## F⁻-induced Ge–Si bond scission in the SiGe model cluster GeH2(SiH3)-SiH3 in water, microsolvated by 2 additional H2O, c(etchant) = 1 mol/L, direct path without an adduct
ωB97M-V/SMD//B3LYP-D4 results
remark: this method missed its lab check
relative electronic energy of the pre-reactive complex (separated reactants set to zero): -16.0 kJ mol⁻¹
electronic energy of the first transition state relative to the separated reactants (Ge-F forms, Ge-O forms and Ge-Si breaks): 107.4 kJ/mol
electronic energy ΔE of the intermediate (scissile bond broken, incoming group attached to the center) with respect to the free reactants: 96.6 kJ mol⁻¹
E_el(TS2, H transfer) − E_el(separated reactants): 112.9 kJ mol⁻¹
E_el(product complex) − E_el(separated reactants): -2.3 kJ mol⁻¹

## the aqueous oxidation of the Ge-Si bond of Ge(OH)3-SiH3 (a cluster model of SiGe) by H2O2 with HCl, 3 further explicit waters, etchant at 1 mol/L, its parts already together, multistep oxidation
ωB97M-V/SMD//B3LYP-D4 results
remark: this method missed its lab check
relative electronic energy of the pre-reactive complex (separated reactants set to zero): -54.7 kJ mol⁻¹
electronic energy of the first intermediate relative to the separated reactants (with the bond broken and nothing in its place): -98.3 kJ/mol
electronic energy of the second transition state relative to the separated reactants (Si-O forms and 2 H transfers): -42.5 kJ/mol
electronic energy of the second intermediate relative to the separated reactants (with the bond broken and nothing in its place): -83.6 kJ/mol
electronic energy of the third intermediate relative to the separated reactants (with the bond broken and nothing in its place): -99.6 kJ/mol
electronic energy of the fourth transition state relative to the separated reactants (Ge-O forms, O-O breaks and 2 H transfers): -21.8 kJ/mol

## H3O⁺-mediated Ge–O bond hydrolysis in Ge(OGeH3)(OH)2–OGeH3 (GeO2 cluster model) in aqueous solution, explicit solvation by 3 further H2O, 1 mol dm⁻³ etchant, by an associative mechanism
ωB97M-V/SMD//B3LYP-D4 results
remark: this method missed its lab check; probably too high, as the hydronium must stay beside the bond
relative electronic energy of the pre-reactive complex (separated reactants set to zero): -52.5 kJ mol⁻¹
electronic energy of the first transition state (Ge–O bond formation with hydrogen transfer) with respect to the isolated reactants: -27.5 kJ mol⁻¹
ΔE_el (separated reactants → INT1 adduct): -45.5 kJ mol⁻¹
E_el(TS2, H transfer) − E_el(separated reactants): -29.1 kJ mol⁻¹
electronic energy ΔE of intermediate 2 (adduct) referenced to the free reactants: -35.6 kJ mol⁻¹
TS3 electronic energy (Ge-O bond breaks, vs. free reactants): -32.2 kJ mol⁻¹

## the aqueous cleavage of the Ga-N bond of GaCl2(H2O)-NHGa(OH)2(H2O) (a cluster model of GaN) by OH⁻, 3 further explicit waters, etchant at 1 mol/L, hydrolysis
ωB97M-V/SMD//B3LYP-D4 results
remark: this method missed its lab check; includes the metal's uptake of water; the metal may hold too few waters; forms with a further bridge, which can be much lower, were left out
relative electronic energy of the pre-reactive complex (separated reactants set to zero): -141.8 kJ mol⁻¹
E_el(TS) − ΣE_el(isolated reactants) for Ga–N cleavage: -84.1 kJ mol⁻¹
E_el(product complex) − E_el(separated reactants): -152.2 kJ mol⁻¹